First-principles data

## Y2CuSi (#38)
DFT (r2SCAN) results
450 nm reflectance: 37 %
550 nm reflectance: 47 %
633 nm reflectance: 50 %
650 nm reflectance: 50 %

## La6Mg23N (#225)
DFT (r2SCAN) results
remark: metallic, and in good metals electrons carry most of the heat
B/G: 1.59
longitudinal wave velocity: 4.98 km s⁻¹
transverse sound velocity: 2.91 km s⁻¹
mean sound velocity v_m: 3.23 km s⁻¹
Debye characteristic temperature: 327 K
minimal lattice thermal conductivity (k_min): 0.70 W/(m K)

## HfCu2P2 (#164)
DFT (r2SCAN) results
imaginary part of the interband dielectric function at 0.5 eV: 12
imaginary part of the interband dielectric function at 0.75 eV: 19
imaginary part of the interband dielectric function at 1 eV: 24
imaginary part of the interband dielectric function at 1.25 eV: 22
imaginary part of the interband dielectric function at 1.5 eV: 18
imaginary part of the interband dielectric function at 2 eV: 14

## Ba2ZnSn7 (#115)
DFT (r2SCAN) results
unscreened Drude plasma energy: 4.66 eV
unscreened plasma energy (minimum over polarisation directions): 1.20 eV
energy of the lowest plasmon mode: 11.07 eV
−ε′/ε″ (633 nm): 0.15
solar energy absorption of an opaque layer: 36 %
VLT (10 nm film): 22 %

## Sr3PdZn3 (#12)
DFT (r2SCAN) results
zz component of the Pd electric-field-gradient tensor in its principal axis system: -4.12 ×10²¹ V/m²
asymmetry parameter of the electric field gradient at Pd: 0.61
unsigned quadrupole coupling constant (QCC) of Pd: 65.7 MHz
highest nuclear quadrupole resonance frequency of palladium: 18.5 MHz

## ZrP2Se6 (#84)
r2SCAN+rVV10 results
number of 4d electrons per zirconium atom in filled states: 2.7
DOS-weighted average of E − E_VBM over occupied Zr 4d states: -2.67 eV
number of 3p electrons per phosphorus atom in filled states: 3.0
number of 4p electrons per selenium atom in filled states: 4.4
DOS-weighted average of E − E_VBM over occupied Se 4p states: -2.61 eV

## SrMgIr2Ga2 (#164)
DFT (r2SCAN) results
avg. Bader charge (Sr): 1.42 e
avg. Bader charge (Mg): 1.61 e
avg. Bader charge (Ir): -1.67 e
avg. Bader charge (Ga): 0.16 e

## Tc2As3 (#2)
DFT (r2SCAN) results
imaginary part of the interband dielectric function at 3 eV: 19
imaginary part of the interband dielectric function at 5 eV: 17